1. gaseous ZrCl(OH), name: chloro(hydroxo)zirconium: binary-encounter-Bethe (BEB) theory on G0W0 levels//ωB97X-D3(BJ) (remark: not checked against measurements; a ground state's spin is unsure) electron-impact ionization rate coefficient (Maxwellian electrons, kT = 2 eV) 1.1e-15 m³/s, electron-impact ionization rate coefficient (Maxwellian electrons, kT = 3 eV) 5.6e-15 m³/s, electron-impact ionization rate coefficient (Maxwellian electrons, kT = 5 eV) 2.5e-14 m³/s, electron-impact ionization rate coefficient (Maxwellian electrons, kT = 10 eV) 1e-13 m³/s
2. gas-phase TiH<sub>3</sub>Br···BH<sub>3</sub> adduct formed prior to ligand exchange to TiH<sub>4</sub> and BH<sub>2</sub>Br, singlet: PW6B95-D3(BJ)//ωB97X-D3(BJ) (remark: not checked against measurements) enthalpy at 298 K relative to the separated reactants -253.2 kJ/mol
3. tetragonal-phase (P4mm) KNbO<sub>3</sub>(001) with LaO-terminated LaNiO<sub>3</sub>(001) top and bottom contacts shorted together, 17 cation planes thick, ending in NbO2, cubic perovskite LaNiO3 strained to fit the film, started as one domain, polarity named as it started: r2SCAN+rVV10 (remark: not checked against measurements; the film split into two opposed domains, so its polarization and field are only means) out-of-plane strain in the film's middle (relative to the bulk at the same in-plane lattice) -1.0 %
4. decomposition SiH<sub>3</sub>CH<sub>3</sub>* → CH<sub>3</sub>* + SiH<sub>3</sub>* at 0.6 iPr-dad nm⁻² precoverage on Co/Si-terminated CoSi(100), 1.56 nm² cell, iPr-dad: 1,4-diisopropyl-1,4-diazabutadiene: harmonic transition-state theory on r2SCAN+rVV10//rev-vdW-DF2 (remark: the same calculation in rev-vdW-DF2 missed its lab check on clean surfaces' barriers; the energy of spin polarization is rev-vdW-DF2's; an adsorbed state may be short-lived; it may split as it lands; the barrier may be too high, as the path starts above the reactants' lowest state; the slab's lower magnetic state isn't used) log10 of the forward rate constant in s⁻¹ (200 °C) -2.7, log10 of the forward rate constant in s⁻¹ (300 °C) -0.2, log10 of the forward rate constant in s⁻¹ (400 °C) 1.7
5. reaction Ru(cymene)(chd)* + O* → Ru(cyclo[CH2CHCHCHCHCH])(cymene)* + OH* on Ru(0001) precovered with 7.5 O per nm², 1.59 nm² cell, chd: 1,3-cyclohexadiene, cymene: p-cymene: r2SCAN+rVV10//rev-vdW-DF2 (remark: the same calculation in rev-vdW-DF2 missed its lab check on clean surfaces' barriers; it binds differently on the clean surface; the clean surface's cell may differ in width) energy of the transition state less that on the clean surface, both relative to the gas 0.16 eV
6. bare α-Al2O3(1-102), Si atom (bonded to 3 C and Cl) of intact adsorbed SiMe3Cl, coverage 0.82 per nm²: HSE06 ΔSCF on r2SCAN+rVV10 geometries (remark: not checked against measurements; at best metastable, as a reacted form is lower) core-level Si 2p3/2 binding-energy shift (relative to Si bonded to 3 C and Cl in gaseous SiMe3Cl) 0.03 eV
7. gadolinium-doped Hf<sub>0.75</sub>Zr<sub>0.25</sub>O<sub>2</sub> in the polar Pca2_1 phase, Gd on 6.25% of cation sites with compensating V_O on 1.56% of O sites, stress-free, one quasi-random Hf23Zr7Gd2O63 cell: DFT (PBEsol) (remark: not checked against measurements; 4f levels left out) theoretical band gap (counting any defect levels) 3.4 eV
8. monoclinic HfO2 (space group P21/c), interstitial Ag, charge 0, spin 1/2, about C1 symmetry, nucleus: Hf with 7 O at 2.06 to 2.27 Å and 1 Ag at 2.75 Å, 2.75 Å from the atom with the most spin: r2SCAN on HSE06 geometries (remark: hardly checked against measurements for such a metal; this charge is never the stable one; the orbital term is left out, and may be large; the isotropic part lacks core polarization) isotropic ¹⁷⁷Hf hyperfine coupling a 2.17 MHz, axial ¹⁷⁷Hf hyperfine coupling b (A∥ = a + 2b) 4.03 MHz
9. clean (010) surface of β-Ga<sub>2</sub>O<sub>3</sub>, surface Ga atom (bonded to 3 O, and to Cl of the adsorbate; 0.1 Å below the adsorbate-free surface's top heavy atom; Ga-O 1.76 to 1.87 Å, Ga-adsorbate Cl 2.36 Å) beside reacted SiMe3Cl (split into C3H9Si (on O) and Cl (on Ga)), coverage 0.73 per nm²: r2SCAN ΔSCF on r2SCAN+rVV10 geometries (remark: its lab check passed, but had no case like this; the surface is metastable, as it has a lower form; other products may be lower) core-level Ga 2p3/2 binding-energy shift (relative to the substrate's own line) 0.10 eV, initial-state part of the Ga 2p3/2 shift (relative to the substrate's own line) 0.17 eV, final-state (screening) part of the Ga 2p3/2 shift (relative to the substrate's own line) -0.07 eV
10. Al(CH<sub>3</sub>)<sub>3</sub>Cl_ads + NiCl_ads → Al(CH<sub>3</sub>)<sub>2</sub>Cl_ads + Ni(CH<sub>3</sub>)Cl_ads over Ni(111): harmonic transition-state theory on RPBE//rev-vdW-DF2 (remark: a bond is so stretched that an adsorbate may be little more than its pieces; a pose with a barely broken bond is lower; the path may rise further; the path may not begin at the reactant's pose; only an estimate, as no saddle converged) log10 of the backward rate constant in s⁻¹ (300 °C, per site at unit coverages) 3.1
11. one additional C atom incorporated in an amorphous Ti<sub>42</sub>Si<sub>8</sub>N<sub>50</sub> matrix, mean over cells, without zero-point energy: DFT (r2SCAN) (remark: not checked against measurements; a most stable site has a host atom moved to another place, and a lower one may have been missed; a learned potential made the glass) solution energy at the most stable site (per atom, from diamond) -0.62 eV
12. Rh (space group Fm-3m), P on Rh's site at the 1/2⟨110⟩ edge dislocation, Burgers vector 1/2⟨110⟩, line along ⟨112⟩, glide plane (111), one defect per 9.3 Å of line: r2SCAN on PBEsol geometries (remark: this method missed its lab check in other metals) binding energy to the dislocation (positive if they attract) 0.98 eV
13. transfer of one hydrogen atom from AlH(CH<sub>3</sub>)<sub>2</sub>* to the surface, leaving Al(CH<sub>3</sub>)<sub>2</sub>*, on Br-modified Al<sub>3</sub>Sc(111) (Al/Sc-terminated, 8.6 preadsorbed Br/nm²), 1.16 nm² cell: harmonic transition-state theory on rev-vdW-DF2 (remark: this method missed its lab check on clean surfaces' barriers; the saddle has no imaginary mode on a rigid slab) log10 of the forward rate constant in s⁻¹ (200 °C) 12.7, log10 of the forward rate constant in s⁻¹ (300 °C) 12.6, log10 of the forward rate constant in s⁻¹ (400 °C) 12.6
14. a-Ir<sub>65</sub>Ta<sub>35</sub>, melt-quenched: DFT (PBEsol) (remark: a learned potential made the glass) typical distance from Ta to the nearest Ta 3.06 Å, typical distance from Ta to the nearest Ir 2.57 Å, typical distance from Ir to the nearest Ir 2.63 Å
15. ZnO, defect pair of silver substituting for zinc and the zinc vacancy (Ag<sub>Zn</sub>–V<sub>Zn</sub>), net spin 2 μB at charge +1 and 1 μB at charge 0: DD-r2SCAN (remark: the spin is unsure; the carrier changes its orbital on the way; other motions may carry the capture; such barriers missed their lab check, and real ones can be far lower) Marcus capture barrier (electron capture at charge +1) 1.29 eV
16. the aqueous cleavage of the B-O bond of B(OH)2-OSi(OH)3 (a cluster model of borosilicate glass) by water, 2 further explicit waters, in pure water, associative path: ωB97M-V/C-PCM//B3LYP-D4 (remark: this method missed its lab check; the change with temperature is unreliable) log10 of the Eyring rate per bond in s⁻¹ (80 °C, in pure water) -1.4, log10 of the Eyring rate per bond in s⁻¹ (160 °C, in pure water) -0.6